At the PBEsol ΔSCF on r2SCAN+rVV10 geometries level, a C atom (bonded to 2 H, O and C) of intact adsorbed EtOH on bare α-Al2O3(0001) (coverage 0.73 per nm²) (remark: not checked against measurements) shows a core-level C 1s binding-energy shift (relative to C bonded to 2 H, O and C in gaseous EtOH) of 0.16 eV. According to HSE06, P_C in cubic diamond (C) (remark: this method missed its lab check on levels) has a PL FWHM (300 K, hole capture, initial charge 0) of 0.24 eV. According to r2SCAN+rVV10, 5-layer WSe2 with AbA BcB AbA BaB AcA stacking (stacking listed bottom to top, anions in uppercase) has a fixed lattice constant (a = a_monolayer) of 3.303 Å. At the rev-vdW-DF2 level, the loss of SiI2 from adsorbed cyclo[CH(SiI2)CHCHCHCH] to give Cp(ads) and SiI2(ads) on hexagonal MoSi2(10-11) terminated by silicon (remark: not checked against measurements; the surface itself rearranges) shows a reaction energy for separately adsorbed reactants and products of -0.02 eV. According to RPBE on rescaled r2SCAN geometries, the Mn_Al–F_Al pair (with F off-center) in Al [Fm-3m] (supercell, N_sites = 108) (remark: not checked against measurements; takes r2SCAN's k-mesh correction, which is too large for this functional; may include binding to the vacancy beside F; may not be converged with the k-mesh; only an order of magnitude, with no vibrational entropy) has a log₁₀ Keq for the pairing reaction X + Y ⇌ XY at 100 °C (dilute limit, concentrations normalized per host atom) of 2.1 and a log₁₀ Keq for the pairing reaction X + Y ⇌ XY at 400 °C (dilute limit, concentrations normalized per host atom) of 1.6. According to r2SCAN + Boltzmann transport with a constant mean free path, KHg [P-1] (r2SCAN structure, axes a < b < c) (remark: not checked against measurements) has an orbital MR (B ⊥ I, Bλ = 100 T nm, three-axis average) of 3.2 %, an orbital MR (B ⊥ I, Bλ = 1000 T nm, three-axis average) of 59 %, a longitudinal Lorentz-force magnetoresistance Δρ/ρ0 (three-axis mean, B × mean free path = 100 T nm) of 1.6 % and a longitudinal Lorentz-force magnetoresistance Δρ/ρ0 (three-axis mean, B × mean free path = 1000 T nm) of 25 %. At the ωB97X-V level, the transition state of the gas-phase silylation Mo(N(CH3)2)4 + SiH4 → Mo(N(CH3)2)3(SiH3) + HN(CH3)2 (singlet path) shows a Mo-N distance (breaking bond) of 2.07 Å, a Mo-N Mayer bond order (breaking bond) of 0.58, a H-Si distance (breaking bond) of 1.81 Å, a H-Si Mayer bond order (breaking bond) of 0.52, a r_Mo–Si (forming bond) of 3.04 Å and a MBO(Mo···Si) for the bond being formed of 0.41. At the HSE06 level, a C_Si-H_i pair in Si-I (most stable geometry for each charge state) shows a ΔEf (q = -1, EF = E_VBM) at a hydrostatic volume change ΔV/V0 = -1.5% of -116 meV, a ΔEf (q = -1, EF = E_VBM) at a hydrostatic volume change ΔV/V0 = +1.5% of 108 meV, a strain-induced shift in formation energy for the lowest-energy defect orientation, uniaxial stress along [110], -1% strain, q = -1, EF = E_VBM of -193 meV and a strain-induced shift in formation energy for the lowest-energy defect orientation, uniaxial stress along [110], +1% strain, q = -1, EF = E_VBM of -77 meV. According to ωB97M-V//ωB97X-D3(BJ), the gas-phase dissociative ionization e⁻ + Si(allyl)H3 → Si(allyl)H2 + H⁺ + 2 e⁻ (remark: not checked against measurements) has a thermochemical onset at 0 K of 17.38 eV. At the HSE06 (relaxed in HSE06) level, substitutional N at the O site in a-InGaZnO with In:Ga:Zn = 2:1:2 (O site with d(O–Zn) = 2.01 Å and d(O–In) = 2.08, 2.19, 2.24 Å in the defect-free cell, εF at CBM, μ = ½E(N2) and ½E(O2)) (remark: a learned potential made the glass; not checked against measurements, and a related check on crystals missed; one site in one model) shows a charged-state formation energy (q = +1) of 5.08 eV, a charged-state formation energy (q = 0) of 4.80 eV and a charged-state formation energy (q = -1) of 3.71 eV. At the HSE06-D3//r2SCAN+rVV10 level, SiMe3(NMe2) adsorbed on chlorinated rutile TiO2(110), with 2.6 terminal Cl and 2.6 bridging Cl per nm² (coverage 0.87 × 10¹⁴ cm⁻², molecular state) (remark: not checked against measurements; the program warned about an electronic state; the gap nearly closes, so it's sensitive to the cell and method; depends on the slab's thickness) shows a binding energy to the surface (negative if bound) of -0.95 eV. At the r²SCAN level, wurtzite GaN ((0001) film at 0% biaxial strain) (remark: not checked against measurements) shows a √(C33^D/ρ) of 8.14 km s⁻¹.